{"compound": "C14 Laves phase Au2K", "space_group": "P63/mmc, no. 194", "system": "after r2SCAN structural relaxation", "method": "r²SCAN", "ballistic conductance per area (across the (0001) plane) [×10¹⁵ S/m²]": 0.306, "ballistic conductance per area (across the (10-10) plane) [×10¹⁵ S/m²]": 0.334, "ballistic conductance per area (across the (11-20) plane) [×10¹⁵ S/m²]": 0.350, "ballistic conductance per area (across the (10-11) plane) [×10¹⁵ S/m²]": 0.379}
{"compound": "Sb3SiZr5", "space_group": "P63/mcm, no. 193", "system": "after r2SCAN structural relaxation", "method": "HSE06", "ballistic conductance per area (across the (0001) plane) [×10¹⁵ S/m²]": 0.335, "ballistic conductance per area (across the (10-10) plane) [×10¹⁵ S/m²]": 0.225, "ballistic conductance per area (across the (11-20) plane) [×10¹⁵ S/m²]": 0.225, "ballistic conductance per area (across the (10-11) plane) [×10¹⁵ S/m²]": 0.294}